DFT results

surface of dried amorphous SiO2, with exposed Si atoms under strain and 1.4 free OH per square nanometre, C atom (bonded to 3 H and C; 1.8 Å above the adsorbate-free surface's top heavy atom) of intact adsorbed Hf(MeCp)2Me(OMe), at a coverage of 0.69/nm² / HSE06 ΔSCF on r2SCAN+rVV10 geometries (remark: not checked against measurements; one small patch, and a learned potential made the glass; the surface is metastable, as it has a lower form) / core-level C 1s binding-energy shift (relative to C bonded to 3 H and C in gaseous Hf(MeCp)2Me(OMe)) -0.06 eV